DFT results

When FeCo5Al4 in P4/mmm is calculated with r²SCAN, for the best-conducting or the mean polarisation (remark: above a zero of ε1 at 0.95 eV that is too damped to count), the lowest plasmon energy for the most conductive or the average polarisation is 18.46 eV.